{"formula": "Nb7B4C4", "sg": "#71", "xc": "PBE", "bulk elastic modulus [GPa]": 282}